First-principles data

## OH-terminated α-cristobalite SiO2(101) with 4.9 single Si-OH groups per nm², band of the Si-O stretch of O bonded to Hf and Si (mixed with the Hf-O stretch of O bonded to Hf and Si; one mode per cell) at the reacting site after the step O-HfCl3* + H2Se → O-HfCl2(SeH)* + HCl (earlier: HfCl4 binds at O-H and loses Cl as HCl), 1.6 nm² cell
r2SCAN+rVV10 results
remark: such values missed their lab check in r2SCAN+rVV10; the product may have lower forms
ν̃_harm: 1027 cm-1
harmonic frequency ω of the deuterated analog (D for H): 1028 cm-1